Calculated properties

At the r2SCAN meta-GGA level, AsAl3N2P2 [P3m1, #156] shows a density of electronic states g(E) within roughly 0.2 eV on either side of the Fermi level of 0.284 states/eV per atom.